Crystal	Space group	Theory	net magnetization [μ_B/atom]
Cu3SiO4	I-42m	r2SCAN	0.12
heideite (Ti2FeS4)	-	r2SCAN	0.31
Ce2Cs5F12	C2/m	r²SCAN+U	0.05
GaNi14Co	Amm2	r2SCAN	0.68
Fe4TaHf	F-43m	r2SCAN	1.24
Li3Ce2NpSe6	C2/m	r2SCAN	0.00
TiMn5Co6	Immm	r2SCAN	1.78
CuCeLiCl6	P-1	r2SCAN	0.00
In2Cu2O5	Pna21	r2SCAN	0.00
UCuNaS4	P21/m	r2SCAN	0.00
Pt4Ni5Fe2	C2/m	r2SCAN	1.05
USc3Rb3S8	R-3m	r²SCAN+rVV10	0.00
NiSrBa3	Cc	r²SCAN+rVV10	0.00
PaCoAcO5	C2/c	r²SCAN+U	0.00
Co2CaSi	R-3m	r2SCAN	0.77
IrSc3O7	C2221	r2SCAN	0.00